MACE-MPA-0 (machine-learned potential) run on calcium zinc oxysulfide (CaZnOS) (P6₃mc), -0.75% [11-20] uniaxial strain finished: volume = 17.6 Å³ per atom